First-principles data

Formula; Symmetry; System; Theory; Surface energy [J/m2]
(001) Co2 Mg4 O8 Ti1 surface; I4/mmm; -; r2SCAN; 1.1
Cu2GeS3; Imm2; (101) surface; r2SCAN; 0.4